Computed values

## KNaBiAs (P2_1/c)
r2SCAN+rVV10 results
volume: 31.4 Å³/atom

## Rb3HgBr5 (I4/mcm)
r2SCAN+rVV10 results
volume: 35.1 Å³/atom

## NaBa4B3N6 (Im-3m)
DFT (PBE) results
formation energy: -0.98 eV/atom

## Fe6Zn2C (P4/mmm)
r2SCAN meta-GGA results
volume: 11.5 Å³/atom